Calculated properties

compound	space group	theory	result
Ta3Cr2NiSi3	Amm2	GGA-PBE	cell volume per atom 13.9 Å³/atom
BiO	R-3m	r2SCAN+rVV10, from the optical spectrum	free-carrier plasma frequency ωp 5.25 eV
KAg	Fm-3m	r2SCAN+rVV10	formation enthalpy 0.29 eV/atom
MgCN2	R-3m	r²SCAN	static εr 8.1
Ba2CaBiP	P-6m2	r²SCAN	formation enthalpy -1.05 eV/atom
ordered Li2Ge0.5Si0.5	Amm2	r²SCAN	cell volume per atom 14.8 Å³/atom
RhSbS	P213	r2SCAN+rVV10	electron density-of-states effective mass 6.77 m0; electron effective mass in the lightest direction 2.27 m0; heaviest principal electron mass 2.27 m0; interband spacing to the next-higher band at the electron band edge 0.22 eV; hole density-of-states effective mass 2.39 m0; effective hole mass mh* along the direction of smallest mass 0.46 m0
Y3Pd2Pt4In3	I4/mmm	r²SCAN	theoretical density 11.50 g cm⁻³; E_hull (compound itself excluded from the hull) 63 meV atom⁻¹; atomization energy per atom 5.16 eV/atom; total density of states (TDOS) at EF 0.47 per eV per atom